DFT results

Q: What does DD-RSH-CAM give for Sb on Ge's site in cristobalite-like GeSe2 in I-42d (remark: a charge may not be stable; this method missed its lab check on levels)?
A: The zero phonon line (electron capture at charge +1) is 1.44 eV, the relaxation energy (electron capture at charge +1) is 0.64 eV, the mean phonon energy (electron capture at charge +1) is 23 meV, the lower bound on the Huang Rhys factor (electron capture at charge +1) is 27.5, the classical barrier to nonradiative capture (electron capture at charge +1) is 0.25 eV and the emission peak if radiative (electron capture at charge +1) is 0.80 eV.